transition-state theory on ωB97M-V//r2SCAN+rVV10 predicts that the ligand transfer F* + SiI(CH3)3 → I* + SiF(CH3)3, which hands I to a top Zn atom (originally bonded to 4 F and 1 O) on fluorinated (10-10) facet of wurtzite-phase ZnO carrying 11.9 F per square nanometre (1.34 nm² cell) (remark: r2SCAN+rVV10 missed its lab check on barriers; a higher saddle may lie on the way; the surface is metastable, as it has a lower form) has a log10 of the rate constant of crossing the barrier in s⁻¹ (from the adsorbed state, 150 °C) of 8.1, a log10 of the rate constant of crossing the barrier in s⁻¹ (from the adsorbed state, 250 °C) of 9.0 and a log10 of the rate constant of crossing the barrier in s⁻¹ (from the adsorbed state, 350 °C) of 9.6.
transition-state theory on RPBE//r2SCAN+rVV10 gives the reaction Cl* + H* → HCl(g) (recombinative desorption) at facing atoms of two dimer rows (Ge-Cl and Ge-H) on clean Ge(001)-(2×1) apart from the reaction site (2.56 nm² cell) (remark: r2SCAN+rVV10 missed its lab check on barriers) a log10 of the rate constant of crossing the barrier in s⁻¹ (300 °C) of 3.6, a log10 of the rate constant of crossing the barrier in s⁻¹ (400 °C) of 5.1 and a log10 of the rate constant of crossing the barrier in s⁻¹ (500 °C) of 6.2.
transition-state theory on HSE06-D3(BJ)//r2SCAN+rVV10 gives the reaction SiH2Cl2(g) → SiH2Cl* + Cl* (dissociative adsorption) at two top atoms that face each other across a trough (bare Si and bare Si) on Si(110) surface with its remaining dangling bonds terminated by H (1.25 nm² cell) (remark: r2SCAN+rVV10 missed its lab check on barriers; a lower path may exist) a log10 of the rate constant of crossing the barrier in s⁻¹ (from the adsorbed state, 800 °C) of 10.0 and a log10 of the rate constant of crossing the barrier in s⁻¹ (from the adsorbed state, 1000 °C) of 10.3.
transition-state theory on r2SCAN+rVV10 predicts that the etch step *OH + *OH → *O + H2O(g) (H2O forming from OH and a neighbouring OH; once the site has reacted with 2 HF) on monoclinic ZrO2 (001) surface without adsorbates (1.07 nm² cell) (remark: not checked against measurements; the initial surface may have a lower form; the products lie above the transition state; the surface is metastable, as it has a lower form) has a log10 of the rate constant of crossing the barrier in s⁻¹ (25 °C) of -4.8, a log10 of the rate constant of crossing the barrier in s⁻¹ (250 °C) of 2.9 and a log10 of the rate constant of crossing the barrier in s⁻¹ (600 °C) of 7.0.
transition-state theory on rev-vdW-DF2//r2SCAN+rVV10 gives the reaction C2H5* + H* → C2H6(g) (recombinative desorption) at two top atoms that face each other across a trough (Al-C2H5 and Sb-H) on AlSb (110) surface, otherwise clean (1.61 nm² cell) (remark: r2SCAN+rVV10 missed its lab check on barriers) a log10 of the rate constant of crossing the barrier in s⁻¹ (400 °C) of 6.2, a log10 of the rate constant of crossing the barrier in s⁻¹ (550 °C) of 7.4 and a log10 of the rate constant of crossing the barrier in s⁻¹ (700 °C) of 8.2.
transition-state theory on rev-vdW-DF2//r2SCAN+rVV10 gives the reaction O-H* + AlMe2(OiPr) → O-AlMe(OiPr)* + CH4 (first ligand exchange) on chlorinated α-Al2O3(0001), with 5.1 terminal Cl and 5.1 bridging OH per nm² (1.37 nm² cell) (remark: r2SCAN+rVV10 missed its lab check on barriers) a log10 of the rate constant of crossing the barrier in s⁻¹ (from the adsorbed state, 100 °C) of -3.6, a log10 of the rate constant of crossing the barrier in s⁻¹ (from the adsorbed state, 200 °C) of -0.4, a log10 of the rate constant of crossing the barrier in s⁻¹ (from the adsorbed state, 300 °C) of 1.7 and a log10 of the rate constant of crossing the barrier in s⁻¹ (from the adsorbed state, 400 °C) of 3.2.
transition-state theory on HSE06-D3(BJ)//r2SCAN+rVV10 with a ωB97M-V cluster correction predicts that the reaction O-H* + SiH3Cl → O-SiH3* + HCl (first ligand exchange) on α-cristobalite SiO2(101) with a single-silanol density of 4.9 nm⁻² (1.63 nm² cell) (remark: r2SCAN+rVV10 missed its lab check on barriers) has a log10 of the rate constant of crossing the barrier in s⁻¹ (from the adsorbed state, 300 °C) of 4.5 and a log10 of the rate constant of crossing the barrier in s⁻¹ (from the adsorbed state, 400 °C) of 5.6.
transition-state theory on HSE06-D3(BJ)//r2SCAN+rVV10 gives the reaction O-H* + BCl3 → O-BCl2* + HCl (first ligand exchange) on hydroxylated monoclinic HfO2(-111) surface bearing 2.3 terminal OH, 2.3 bridging OH and 2.3 H2O per nm² (1.31 nm² cell) (remark: r2SCAN+rVV10 missed its lab check on barriers; a lower path may exist; other bonds change too) a log10 of the rate constant of crossing the barrier in s⁻¹ (from the adsorbed state, 100 °C) of -2.5, a log10 of the rate constant of crossing the barrier in s⁻¹ (from the adsorbed state, 200 °C) of 0.9, a log10 of the rate constant of crossing the barrier in s⁻¹ (from the adsorbed state, 300 °C) of 3.1 and a log10 of the rate constant of crossing the barrier in s⁻¹ (from the adsorbed state, 400 °C) of 4.7.
transition-state theory on rev-vdW-DF2//r2SCAN+rVV10 predicts that the reaction NH2* + H2O2 → OOH* + NH3 (surface group's replacement) on GaN(10-10), with one NH2 on each top Ga and one H on each top N (0.99 nm² cell) (remark: not checked against measurements) has a log10 of the rate constant of crossing the barrier in s⁻¹ (from the adsorbed state, 300 °C) of 4.9 and a log10 of the rate constant of crossing the barrier in s⁻¹ (from the adsorbed state, 400 °C) of 6.0.
transition-state theory on rev-vdW-DF2//r2SCAN+rVV10 predicts that the reaction AsH2C(CH3)3(g) + CH3* → AsHC(CH3)3* + CH4(g) (exchange with a surface group; the molecule's H atom bonds to the surface group's C atom, and the rest of the molecule stays on the surface) at a surface Al atom on AlAs (110) surface, otherwise clean (a neighbouring As bears H, 1.36 nm² cell) (remark: not checked against measurements) has a log10 of the rate constant of crossing the barrier in s⁻¹ (from the adsorbed state, 400 °C) of 4.8, a log10 of the rate constant of crossing the barrier in s⁻¹ (from the adsorbed state, 550 °C) of 6.2 and a log10 of the rate constant of crossing the barrier in s⁻¹ (from the adsorbed state, 700 °C) of 7.1.
transition-state theory on RPBE//r2SCAN+rVV10 predicts that the reaction AlMe2* → AlMe* + Me* (further dissociation; following AlMe3 → AlMe2* + Me*; the grafted Al is bonded to one N of the surface) on bare TiN(100) (1.16 nm² cell) (remark: not checked against measurements; its electronic state is in doubt; the saddle may be that of another motion) has a log10 of the rate constant of crossing the barrier in s⁻¹ (100 °C) of -5.0, a log10 of the rate constant of crossing the barrier in s⁻¹ (200 °C) of -1.2, a log10 of the rate constant of crossing the barrier in s⁻¹ (300 °C) of 1.2 and a log10 of the rate constant of crossing the barrier in s⁻¹ (400 °C) of 3.0.
transition-state theory on rev-vdW-DF2//r2SCAN+rVV10 predicts that the etch step (*Ge)SiCl3 + Cl(g) → *Ge• + SiCl4(g) (Cl• breaking the last Si-Ge back bond, from the Si side; once the site has reacted with 2 Cl2) on Si0.5Ge0.5(100) 2×1 with a single Cl bonded to each dimer atom (at a site where one Si atom starts bonded to Cl at 2.07, Cl at 2.07, Cl at 2.09, Cl at 2.68, Ge at 2.55 Å, 1.22 nm² cell) (remark: r2SCAN+rVV10 missed its lab check on barriers; includes the strain of a crowded layer; one random arrangement of the alloy; semilocal DFT tends to lower or remove radicals' barriers) has a log10 of the rate constant of crossing the barrier in s⁻¹ (from the adsorbed state, 25 °C) of 6.8, a log10 of the rate constant of crossing the barrier in s⁻¹ (from the adsorbed state, 250 °C) of 9.2 and a log10 of the rate constant of crossing the barrier in s⁻¹ (from the adsorbed state, 600 °C) of 10.5.
transition-state theory on ωB97M-V//r2SCAN+rVV10 gives the reaction O-H* + O-SnCl3* → (O)2SnCl2* + HCl (later ligand exchange; following O-H* + SnCl4 → O-SnCl3* + HCl; the grafted Sn is bonded to one O and one OH of the surface) on hydroxylated rutile SnO2(110), with 4.7 terminal OH and 4.7 bridging OH per nm² (1.29 nm² cell) (remark: r2SCAN+rVV10 missed its lab check on barriers; sensitive to the slab's thickness; the products lie above the transition state) a log10 of the rate constant of crossing the barrier in s⁻¹ (100 °C) of -1.2, a log10 of the rate constant of crossing the barrier in s⁻¹ (200 °C) of 1.7, a log10 of the rate constant of crossing the barrier in s⁻¹ (300 °C) of 3.6 and a log10 of the rate constant of crossing the barrier in s⁻¹ (400 °C) of 5.0.
transition-state theory on HSE06-D3(BJ)//r2SCAN+rVV10 gives the reaction N-SiH2Me* + NH3 → N-SiHMe(NH2)* + H2 (co-reactant's ligand exchange; following N-H* + SiH3Me → N-SiH2Me* + H2; the grafted Si is bonded to one NH of the surface) on β-Si3N4(0001) surface with 6.0 NH2/nm² and 6.0 NH/nm² (1.50 nm² cell) (remark: r2SCAN+rVV10 missed its lab check on barriers) a log10 of the rate constant of crossing the barrier in s⁻¹ (from the adsorbed state, 300 °C) of -2.2 and a log10 of the rate constant of crossing the barrier in s⁻¹ (from the adsorbed state, 400 °C) of -0.2.
transition-state theory on rev-vdW-DF2//r2SCAN+rVV10 gives the reaction AsHC(CH3)3* → AsH* + H* + CH2C(CH3)2(g) (β-hydride elimination; the group's β H atom goes to a surface Ga atom that is two bonds from its site) at a threefold atom at the trench's edge and the dimer atom that it bears (Ga-AsHC(CH3)3 and As-H) on β2 phase of the otherwise clean GaAs(001)-(2×4) surface (2.55 nm² cell) (remark: not checked against measurements; a lower path may exist; the reference surface relaxed to a lower form) a log10 of the rate constant of crossing the barrier in s⁻¹ (400 °C) of -4.6, a log10 of the rate constant of crossing the barrier in s⁻¹ (550 °C) of -1.3 and a log10 of the rate constant of crossing the barrier in s⁻¹ (700 °C) of 0.9.
transition-state theory on r2SCAN+rVV10 predicts that the etch step *TiCl2 + *Cl → TiCl3(g) (the Ti is an adatom, and takes Cl from the terrace) on Ti(0001) + 3.4 Cl nm⁻² (terrace) (1.19 nm² cell) (remark: not checked against measurements; r2SCAN+rVV10's magnetism here may be an artefact; the products lie above the transition state) has a log10 of the rate constant of crossing the barrier in s⁻¹ (from an intermediate, 25 °C) of 0.1, a log10 of the rate constant of crossing the barrier in s⁻¹ (from an intermediate, 250 °C) of 5.7 and a log10 of the rate constant of crossing the barrier in s⁻¹ (from an intermediate, 600 °C) of 8.7.